DFT results

formula	symmetry	system	method	remark	result	experiment
LaPt3B	Imma	-	r²SCAN	-	quadrupole coupling size (B) 0.476 MHz; highest NQR line (B) 0.238 MHz	-
LiSrAuS2	P2/c	-	r²SCAN	-	field gradient Vzz (Au) -57.0 ×10²¹ V/m²; field gradient's asymmetry (Au) 0.04; quadrupole coupling size (Au) 755 MHz; highest NQR line (Au) 377 MHz	-
BaMgO2	Cmcm	Ba on Mg's site, in the growth that favours it most	r2SCAN with HSE06 band edges	-	formation energy with Fermi level at valence band top (charge +1) 0.65 eV; formation energy with Fermi level at valence band top (charge 0) 1.86 eV	-
Ti2FeIn	P4/mmm	-	r2SCAN + SOC	-	magnetic anisotropy constant -0.036 MJ/m³; magnetic anisotropy energy -0.015 meV per magnetic atom	-
CoPd4Pt4	I4/mmm	-	r2SCAN + SOC	-	orbital moments (spins along c, Pd) 0.011 μB; orbital moments (spins along c, Pt) 0.113 μB; orbital moments (spins along [110], Co) 0.031 μB; orbital moments (spins along [110], Pd) 0.013 μB; orbital moments (spins along [110], Pt) 0.125 μB	-
CsRbTe5	Cm	-	r2SCAN+rVV10 shifted to the HSE06 gap	-	direct absorption at 589 nm 25 per μm	-
stephanite (Ag5SbS4)	-	on the r2SCAN structure	evGW0	-	calculated least direct gap 1.71 eV	band gap = 1.6 eV (stephanite)
CdIn4P4S	R3m	holes	r2SCAN + SOC	The undoped crystal's own electrons and holes change the coefficient by 10 μV/K or more up to 10¹⁸ per cm³ at 900 K, and the second set's often at heavier doping and lower temperature too. Those values hang on the gap, and on giving electrons and holes the same relaxation time. r2SCAN usually makes a gap too narrow. HSE06 gives these bands a gap of 1.28 eV	highest power factor over relaxation time (600 K) 13 ×10¹⁰ W/(m K² s); highest power factor over relaxation time (900 K) 28 ×10¹⁰ W/(m K² s)	-